gas-phase reaction Ti(C5Me5)(OMe)3 → Ti(OMe)3 + C5Me5 | a collision-limit estimate on ωB97M-V//PBE0-D3(BJ) (remark: not checked against measurements; unsure, as CCSD(T) disagrees) | upper limit of log10 k∞ (k∞ in s⁻¹) at 200 °C -9.2 | upper limit of log10 k∞ (k∞ in s⁻¹) at 300 °C -4.0 | upper limit of log10 k∞ (k∞ in s⁻¹) at 400 °C -0.3
freestanding (0001)-oriented film of wurtzite ZnO (P63mc, 7 cation layers thick), 2×2 cell, with 2 × (OH⁻ added on the positive face and H⁺ added on the negative face), doped with 2 N for O and 1 O vacancy per 36 Å² cell, dopants in the outermost cation layer at the polarization's positive face | LDA on r2SCAN+rVV10 geometries (remark: not checked against measurements; sensitive to the arrangement of H) | dopant-induced shift in the vacuum-level step ΔE_vac (P+ surface minus P− surface) 0.50 eV
alpha-Ga2O3, substitutional C on the O site, q = -1, spin S = 1/2 | HSE06 (partly with r2SCAN force constants) + T-matrix (remark: not checked against measurements; the defect's scattering is probably a little low; a charged defect's resonance can depend on the cell's size; leaves out scattering by the defect's spin or reorientation; the change in the bonds probably reaches beyond the atoms calculated) | lowest resonance frequency in phonon scattering from the phase shifts, including broad resonances 3.2 THz
non-crystalline HfO2 confined between the (001) faces of two TiN electrodes, O atom (bonded to 2 Hf at 1.90 to 1.97 Å with an angle of 132°; 2.3 Å from the defect's centre; 2.3 Å into the amorphous HfO2 from the electrode's outer plane) at a Ti vacancy (in the electrode's outer plane) in a stack | r2SCAN ΔSCF (remark: atoms' shifts narrowly missed their lab check; one small model of the interface; the stack has a lower, rebuilt form; the oxide's binding energies are probably too high) | Fermi-level-referenced O 1s binding energy (calibrated with one measured line) 530.06 eV
SiO2/4H-SiC(11-20), Si atom (bonded to 2 O at 1.63 to 1.77 Å and 2 C at 1.86 to 1.88 Å; 3.2 Å from the defect's centre; 0.7 Å into the 4H-SiC from the interface) at a Si vacancy (charge +1; spin moment 1 μB; 0.7 Å into the 4H-SiC from the interface) in a stack | PBEsol ΔSCF on HSE06 geometries (remark: atoms' shifts narrowly missed their lab check; one small model of the interface; the mean of any spin-split line; includes a wider rearrangement of the stack; atoms move off their sites; the frozen core made Si's shifts 12% too large in test molecules) | Si 2p CLS vs. the same atom with the defect absent 1.51 eV
non-crystalline In-Zn oxide of metal composition In:Zn = 5:1, Zn atom (bonded to 3 O and 1 H; to 4 O without the defect; 1.85 Å from the defect) at an O vacancy holding one H (charge +1; as H on metal; the missing O was bonded to 1 In and 2 Zn; nearest metals Zn at 1.8 Å, Zn at 1.9 Å, In at 2.0 Å, In at 3.2 Å and In at 3.7 Å) | r2SCAN meta-GGA (remark: such values missed their lab check; a learned potential made the glass) | ⁶⁷Zn C_Q 31.5 MHz | asymmetry parameter η of the electric field gradient tensor 0.50
W monomer on Cu(111) with a quarter of the first-layer atoms replaced by In | transition-state theory on RPBE with r2SCAN+rVV10's prefactor (remark: not checked against measurements; the adatom is metastable, as it's lower once it enters or rearranges the surface; functionals disagree on its spin; the added element's arrangement is assumed; the prefactor is assumed, and may be tenfold off) | per-path rate constant for adatom exchange with a surface atom at 25 °C 18 s⁻¹ | per-path rate constant for adatom exchange with a surface atom at 100 °C 2900 s⁻¹ | per-path rate constant for adatom exchange with a surface atom at 250 °C 970000 s⁻¹ | per-path rate constant for adatom exchange with a surface atom at 400 °C 2.4e+07 s⁻¹
(101)-oriented alpha-cristobalite SiO2 with 4.9 Q3 Si-OH surface sites per nm², band of the symmetric Al-O stretch of OH bonded to Al (mixed with the Al-O stretch of O bonded to Al and Si; bend of OH bonded to Al; one mode per cell) at the reacting site before the step Al-O-H* + Hf(NMe2)4 → Al-O-Hf(NMe2)3* + HNMe2 (earlier: AlMe3 monomer binds at O-H and loses Me as CH4, then H2O replaces the grafted group's Me with OH, releasing CH4 (twice)), cell area 1.6 nm² | rev-vdW-DF2 (remark: such values missed their lab check in r2SCAN+rVV10; less sure, as it couples to atoms that were held) | vibrational frequency in the harmonic approximation 771 1/cm
amorphous In-Ga oxide (In:Ga = 1:1), In atom (neighbours O at 2.08, 2.08, 2.13, 2.19 and 2.23 Å; nearest metal Ga at 3.00 Å; 2.73 Å from the defect) at interstitial H (charge +1; as a hydroxyl; nearest metals Ga at 2.3 Å, Ga at 2.5 Å, In at 2.7 Å, In at 2.8 Å and Ga at 3.3 Å) | HSE06 ΔSCF on r2SCAN geometries (remark: not checked against measurements; a learned potential made the glass; includes a lasting rearrangement of the glass; without the cell's charged background, about 0.2 eV higher per unit of positive charge) | ΔBE(In 3d) relative to the In mean in the defect-free film 0.43 eV
transition state of the gas-phase ligand exchange Ir(cod)Cp + Al(CH3)3 → Ir(CH3)(cod) + Al(CH3)2Cp, singlet path; cod: 1,5-cyclooctadiene | ωB97X-D3(BJ) | distance between the Ir and C atoms of the bond being broken 2.17 angstrom | MBO of the breaking Ir–C bond 1.06 | distance between the Al and C atoms of the bond being broken 2.56 angstrom | MBO of the breaking Al–C bond 0.24 | d(Ir–C) of the forming bond 2.12 angstrom | Mayer bond order of the forming Ir-C bond 0.94
H-covered (2×2)-In0.5Ga0.5P(001), band of the P-P stretch of PH2 bonded to P (one mode per cell) at the reacting site after the step PH3(g) + H* → PH2* + H2(g) (at a surface P atom; with one H on each dimer), cell area 1.3 nm² | r2SCAN+rVV10 (remark: the product may have lower forms) | vibrational frequency in the harmonic approximation 468 1/cm | harmonic band position after H → D exchange 467 1/cm
free-standing ZrO2 slab (parent phase: polar orthorhombic Pca21, orientation: (100), cation layers: 6), polarization axis c, 1×2 in-plane supercell, no surface passivation, 2 Zr replaced by Lu plus 1 O vacancy per 51 Å², substitution one cation layer below the outermost | PBEsol on r2SCAN+rVV10 geometries (remark: the same calculation in r2SCAN+rVV10 missed its lab check; the doped film is only metastable; the doped film is only metastable with the dopants in the middle; includes a rearrangement of a face with the dopants in the middle) | Lu segregation energy relative to the film center, negative when favorable -0.092 eV per Lu
4H-SiC, substitutional Ti on the Si site complexed with Si on the C site, 4H polytype, charge -1, spin 1/2, on the quasi-cubic site of C and the quasi-cubic site of Si, about Cs symmetry, nucleus: C with 4 Si at 1.87 to 1.89 Å, 3.99 Å from the atom with the most spin, mean of 2 alike | HSE06 hybrid DFT | ¹³C isotropic hyperfine parameter a_iso 20.6 MHz | ¹³C anisotropic hyperfine parameter b (A∥ = a + 2b) 1.04 MHz | N↑ − N↓ in the atom's Voronoi cell 0.011 electrons | l = 0 projected spin population in the atom's PAW sphere 0.003 electrons | p-projected spin magnetization within the atom's PAW sphere 0.005 electrons
diamond cubic Si (Fd-3m, no. 227), substitutional S complexed with substitutional Pt, ground-state configuration in each charge state | HSE06 hybrid DFT | formation energy relative to the unstrained crystal at -1.5% hydrostatic volume strain, charge +2, Fermi energy at the valence band edge -34 meV | formation energy relative to the unstrained crystal at +1.5% hydrostatic volume strain, charge +2, Fermi energy at the valence band edge 31 meV | change in defect formation energy at -2% biaxial strain in the (001) plane, most favorable orientation, charge state +2, Fermi level at the VBM 74 meV | change in defect formation energy at +2% biaxial strain in the (001) plane, most favorable orientation, charge state +2, Fermi level at the VBM 340 meV | change in defect formation energy at -1% strain under uniaxial stress along [110] for charge state +2, most favorable orientation, Fermi level at the VBM 65 meV | change in defect formation energy at +1% strain under uniaxial stress along [110] for charge state +2, most favorable orientation, Fermi level at the VBM 21 meV
*CH2CHCH2O → *CH2CHCHO + *H over Ni(111) | rev-vdW-DF2 (remark: not checked against measurements) | ΔE of reaction with adsorbates at infinite separation -0.44 eV
gas-phase conversion of VCl4 to V(SiCl3)Cl3 via silylation by Si2Cl6 with release of SiCl4 | ωB97M-V//ωB97X-D3(BJ) | transmission coefficient κ (Eckart tunneling, highest TS, 100 °C) 1 | transmission coefficient κ (Eckart tunneling, highest TS, 200 °C) 1 | transmission coefficient κ (Eckart tunneling, highest TS, 300 °C) 1 | transmission coefficient κ (Eckart tunneling, highest TS, 400 °C) 1
gas-phase DEA e⁻ + Ni(CO)(PH3) → [Ni(PH3)]⁻ (loosely held together) + CO | CCSD(T)//ωB97X-D3(BJ) (remark: not checked against measurements; some of this molecule's thresholds have a large triples correction) | thermochemical threshold Eth(0 K) 2.16 eV
CH3OH(ads) → CH3O(ads) + H(ads) on Mo(110) at an O precoverage of 8.0 nm⁻², surface cell area 1.12 nm² | RPBE//rev-vdW-DF2 | transition-state energy relative to the adsorbed reactant 0.76 eV | transition-state energy relative to the separately adsorbed products 1.73 eV | ΔETS relative to the clean surface (gas-phase reference for both) 0.42 eV
the reaction SiH3SiHSiH3* → SiH3SiH* + SiH3* on Sc/Si-terminated ScSi(010) (axes c < a < b) | r2SCAN+rVV10//rev-vdW-DF2 (remark: not checked against measurements) | ΔE of reaction with adsorbates at infinite separation -0.61 eV
the gas-phase oxidative addition RhCl(PF3) + HBr → RhHBrCl(PF3) | CCSD(T)//ωB97X-D3(BJ) (remark: the same calculation in ωB97M-V missed its lab check on activation energies; a large T1 diagnostic; its basis overbinds saddles with such heavy atoms, so the barrier is probably too low) | enthalpy of activation at 298 K (triplet pathway, from separated reactants) -5.5 kJ/mol
amorphous In-Ga-Zn oxide (In:Ga:Zn = 3:1:2), In atom (bonded to 4 O; to 5 O without the defect; 3.29 Å from the defect) at an O vacancy with one H 2.1 Å away (charge -1; as H on metal; the missing O was bonded to 3 In; the metals nearest to the vacant site are In at 1.8 Å, In at 2.1 Å, In at 2.5 Å, In at 3.7 Å and In at 3.7 Å) | r2SCAN meta-GGA (remark: such values missed their lab check, which had only other elements; a learned potential made the glass; the structure isn't a minimum in HSE06; it may ionize in a larger cell; metals trap two of the electrons, and in HSE06 such forms are almost never as stable as charge +1) | nuclear quadrupole interaction constant C_Q(¹¹⁵In) 285 MHz | asymmetry parameter η of the electric field gradient tensor 0.68
c-In2O3, substitutional Zn on the In site, In site of C2 symmetry, q = 0, 1 unpaired e⁻ | r2SCAN meta-GGA | zinc–oxygen distance for the 2 closest oxygen neighbors 2.03 angstrom | interatomic distance r(Zn–O) to the 3rd through 4th closest O atoms 2.16 angstrom | Zn–O distance (5th to 6th nearest O atoms) 2.22 angstrom
hydroxylated monoclinic ZrO2(-111), with 4.5 bridging OH per nm², O atom (bonded to C; accepting an H bond from O; one of 5 alike) of intact adsorbed dicobalt hexacarbonyl tert-butylacetylene, coverage 0.75 per nm² | r2SCAN ΔSCF on r2SCAN+rVV10 geometries (remark: not checked against measurements; at best metastable, as a reacted form is lower; less sure, as electrons probably drifted into a level that the hole pulls down) | core-level O 1s binding-energy shift (relative to O bonded to C in gaseous CCTBA) -0.67 eV | final-state (screening) part of the O 1s shift (relative to O bonded to C in gaseous CCTBA) -0.93 eV
short-circuited W(110)/Hf0.5Zr0.5O2(001)/W(110) capacitor with a polar Pca2_1 film, N = 8 cation planes, ordered solid solution, bcc W coherently strained to the film, abrupt single-domain slab, polarization measured from cubic Fm-3m fluorite, P along bottom→top, one H atom inserted between cation planes 3 and 4 from the bottom, one H per 79 Å² in-plane, neutral cell, planes indexed from the interface the polarization points away from | r2SCAN+rVV10 (remark: not checked against measurements) | polar cation–anion off-centring along the film normal in cation layer 2 0.25 angstrom | polar cation–anion off-centring along the film normal in cation layer 3 0.28 angstrom | polar cation–anion off-centring along the film normal in cation layer 4 0.34 angstrom | polar cation–anion off-centring along the film normal in cation layer 5 0.34 angstrom | polar cation–anion off-centring along the film normal in cation layer 6 0.34 angstrom | polar cation–anion off-centring along the film normal in cation layer 7 0.34 angstrom